{"formula": "Co2VHfSi2", "sg": "Pmn2_1", "xc": "TPSS", "remark": "doubtful: it includes the strain energy of another functional's geometry", "enthalpy of formation [eV per atom]": -0.73}
{"formula": "RbCsS2", "sg": "Imm2", "xc": "HSE06", "enthalpy of formation [eV per atom]": -1.02}
{"formula": "SrCaSeS3", "sg": "Aem2", "xc": "HSE06", "enthalpy of formation [eV per atom]": -1.46}
{"formula": "Sn4Rh5Ir3", "sg": "Pm", "xc": "PBEsol", "enthalpy of formation [eV per atom]": -0.22}
{"formula": "InAlPt4Ti4Sb2", "sg": "I-4", "xc": "revTPSS", "remark": "doubtful: it includes the strain energy of another functional's geometry", "enthalpy of formation [eV per atom]": -0.76}
{"formula": "NaSnBr3", "sg": "Cmc21", "case": "sheet, 1 layer", "xc": "r²SCAN+rVV10", "enthalpy of formation [eV per atom]": -1.33}
{"formula": "Co5Rh3", "sg": "P2/m", "xc": "r2SCAN", "enthalpy of formation [eV per atom]": 0.02}
{"formula": "SnHgPb2Se4", "sg": "P2/m", "xc": "r2SCAN", "enthalpy of formation [eV per atom]": -0.45}